Computed values

r²SCAN+U run on Na2CuO2 in Immm finished: largest local moment = 0.63 Bohr magnetons, magnetic polarization J = 0.00 T, energy of the lowest non-ferromagnetic order relative to the ferromagnetic state = -7 meV per magnetic atom
r²SCAN+U run on Na6Mn2GaO3F7 in P3m1 finished: formation energy per atom = -2.69 eV per atom
r²SCAN+U run on copper(II) tungstate in I41/a finished: formation energy per atom = -1.64 eV per atom [experiment: CuWO4 (P-1): formation enthalpy -1105 kJ/mol (298 K)]
r²SCAN+rVV10 run on Hf2PNSe in R-3m finished: magnetic moment = 0.00 μB/atom
DFT-r2SCAN run on (NH4)3Ta3Cl10 in R-3m finished: bulk modulus B = 8 GPa
DFT-r2SCAN run on K4BN2Cl in P21/c finished: formation energy per atom = -0.94 eV per atom
PBEsol+DMFT at 600 K with a fixed double counting, paramagnetic run on La2CoSn4 in Amm2, double counting: fixed, kelvin: 600 finished: PM-state E_gap (DMFT) = 0.0 eV, DMFT mass renormalization = 1.30, γ_DMFT per f.u. = 12.6 mJ/(mol K²), largest screened local moment along one axis from paramagnetic DMFT = 0.40 Bohr magnetons, largest DMFT instantaneous on-site magnetic moment (z component) = 1.44 Bohr magnetons
r²SCAN+rVV10 run on ordered InTe0.5Se0.5 in P-6m2 finished: modulus of rigidity = 14 GPa, E-modulus = 36 GPa
DFT-r2SCAN run on (110)-oriented TlCa3N3 surface in P4/mmm finished: specific surface energy = 0.63 J/m2
r²SCAN+rVV10 run on FeIn2SiSe6 in C2 finished: mean atomic volume = 26.5 Å3/atom
PBEsol+DMFT at 600 K with a fixed double counting run on AgCuSe3 in C2/c finished: minimum of the magnetic-ion character at the VBM and at the CBM (DMFT, 0 if gapless or if the gap is set by a wide band) = 0.00 %
r²SCAN+rVV10 run on Mo2Sb3P2 in Pmm2 finished: crystal density = 6.95 g/cm3, energy relative to competing phases = 49 meV atom⁻¹, cohesive energy of the solid = 4.29 eV per atom, total density of states (TDOS) at EF = 0.43 per eV per atom